Computed values

EuPtAl2Ga (Fmm2) | PBEsol+U (remark: doubtful: it includes the strain energy of another functional's geometry) | ΔH_mix relative to EuPtGa₃ (I4mm) and EuPtAl₃ (I4mm) -70.07 meV/atom